[GGA-PBEsol] TiV2Cr (space group P4/mmm): average DOS within approximately ±0.2 eV of the Fermi level = 1.580 states/eV per atom, average v_F = 2.902 10⁵ m/s
[r2SCAN meta-GGA] Ba₄HfSn₂RuO₁₂ (space group R3̄m): ρ = 7.024 g/cm^3, ⟨d_NN⟩ = 2.189 Å, lattice parameter a = 5.905 Å, lattice constant c = 29.55 Å, mean Ru–neighbor distance (6 nearest neighbors) = 2.016 Å, mean Sn–neighbor distance (6 nearest neighbors) = 2.075 Å
[WC] MgC2 (space group P42/mnm), Ba substituting for Mg, 1 in 8 (remark: doubtful: it includes the strain energy of another functional's geometry): ΔE_sub = 1.08 eV
[GGA-PBEsol] VCoSi (space group R3̄m), (112̄0) surface plane, film thickness 7.5 Å (remark: doubtful): workfunction = 4.65 eV
[optB88-vdW] Ca₂LaRh (space group Cmcm), Co replacing Rh, 1 out of 6: average DOS within approximately ±0.4 eV of the Fermi level = 0.784 states/eV per atom
[GGA-PBEsol] Sc3RhPt3 (space group R-3): E_form = -1.10 eV per atom
[PBEsol+DMFT] Ni5GaAs (space group P4/mmm), Co substituting for As, 1 in 4: maximum long-time d-shell magnetic moment in the paramagnetic phase = 1.775 Bohr magnetons, highest instantaneous on-site magnetic moment of the d electrons = 1.946 Bohr magnetons
[r²SCAN+D4] Hg₃STe₂ (space group Imm2), (100) surface plane, film thickness 8.9 Å: calculated lowest direct bandgap = 1.024 eV
[r2SCAN meta-GGA] A15 Ta3Au (space group Pm-3n), Fe substituting for Au, 1 in 8: lattice parameter a = 5.192 Å, average distance from the dopant site to its 12 nearest neighbors = 2.822 Å, atomic volume change ΔΩ/Ω_0 = -1.046 %
[r2SCAN meta-GGA] ZrTa3C4 (space group R-3m), neutral Ta vacancy (site 2 of 2), 32-atom cell, from the pure elements: ΔE_f = 4.19 eV
[r2SCAN meta-GGA] Nb₆AlGaC₂ (space group Amm2): E_form = -0.58 eV per atom
[GGA-PBEsol] ZrWMoS₆, 2D form: calculated largest energy gap near the Fermi level = 1.097 eV, calculated E_gap (HOMO-LUMO) = 0.283 eV
[HSE06 hybrid DFT] NaLiO₂ (space group P6̄m2): calculated band-gap energy = 3.87 eV
[GGA-PBEsol] ScPtAu (space group I4mm), neutral Au vacancy, 27-atom cell: average DOS within approximately ±0.4 eV of the Fermi level = 0.495 states/eV per atom
[PBE0] Cs₂PdHgBr₆ (space group I4/mmm): calculated largest energy gap near the Fermi level = 3.260 eV, calculated E_gap (HOMO-LUMO) = 3.260 eV
[HISS] Y₄CoAg (space group C2/c), (100) surface plane, film thickness 12.2 Å: workfunction = 2.82 eV
[GGA-PBEsol] ScZr3In3 (space group P63/m), (0001) surface, 9.8 Å film: workfunction = 4.06 eV
[vdW-DF2] SrGe₂I₆ (space group C2/m), 2D form, thickness 1 layer: CBM depth below vacuum = 4.05 eV
[EAM (force field)] Fe₅Pt₂Pd₂Ni (space group P4mm): Hill shear modulus = 50.96 GPa, isotropic Young's modulus in the Voigt–Reuss–Hill (VRH) scheme = 139.7 GPa, C11 = 268.0 GPa, C12 = 120.8 GPa, C13 = 169.3 GPa, C33 = 184.0 GPa
[GGA-PBEsol] CaLa₂Zn (space group P4mm): volume per atom = 30.0 A^3/atom
[WC] BeZnTe2 (space group I-42d), (110) surface, 4.1 Å film: calculated band-gap energy = 2.75 eV
[PBEsol+DMFT] BaVAsO6 (space group P312): maximum long-time d-shell magnetic moment in the paramagnetic phase = 0.026 Bohr magnetons, highest instantaneous on-site magnetic moment of the d electrons = 1.430 Bohr magnetons
[GGA-PBEsol] Cs₄IrO₄ (space group C2/m), (010) surface plane, film thickness 6.7 Å: specific surface energy = 0.35 J/m²
[DFT-LDA] BaSr2O3 (space group Immm), (100) surface, 9.2 Å film (remark: doubtful: it includes the strain energy of another functional's geometry): specific surface energy = 1.22 J/m²